First-principles data

r2SCAN+D3(BJ) run on In2TeSe in P63mc, sheet, 1 layer (remark: doubtful) finished: electron affinity = 4.03 eV
r2SCAN+D3(BJ) run on cubic SbNa3 in Fm-3m, (110) surface, 10.7 Å film finished: electron affinity = 2.68 eV; vs measured: SbNa3 (P63/mmc): electron affinity = 2.1 eV
GGA-PBEsol run on α-calcium hydride (010), 7.1 Å thick film finished: electron affinity = 1.40 eV
GGA-PBEsol run on GeSe₆Sn₂, atomically thin sheet finished: electron affinity = 5.45 eV
PBE+D3(BJ) run on monoclinic PtSe₄Zr in P2/m, atomically thin sheet, 1L nanosheet finished: electron affinity = 4.86 eV
AM05 run on trigonal Cd₂Te₃Zn (112̄0) in P3m1, 9.1 Å thick film finished: electron affinity = 3.67 eV
HSE03 run on beta-PbO in Pbcm, sheet, 2 layers finished: electron affinity = 2.13 eV
r2SCAN+D3(BJ) run on rhombohedral Ga₂SeTe in R3m, atomically thin sheet, 2-layer-thick film (remark: doubtful) finished: electron affinity = 3.66 eV
GGA-PBE run on ilmenite-type MgGeO3 in R-3, (10-11) surface, 8.2 Å film finished: electron affinity = 3.99 eV
GGA-PBE run on Hg2ZnTe3 in Imm2, (010) surface, 20.6 Å film finished: electron affinity = 4.68 eV
DFT-LDA run on rutile hafnium dioxide (001), 8.1 Å thick film finished: electron affinity = 2.45 eV; vs measured: HfO2 (phase not stated): electron affinity = 2.5 eV
GGA-PBEsol run on trigonal AlGa₂P₃ (112̄0) in P3m1, 3.9 Å thick film finished: electron affinity = 3.84 eV